Computed values

* Cu (copper) in #225, ordered alloy formed by replacing 1 out of every 16 Cu atoms with Ru, neutral Cu15Ru cell of space group Im-3m, uniaxial tension along [110], other stress components relaxed: r²SCAN (remark: run without spin, though a magnetic state lies lower at the highest stress) length of the most stretched Cu–Cu bond at 7.5% tensile strain 2.756 Å, length of the most stretched Cu–Cu bond at 10% tensile strain 2.834 Å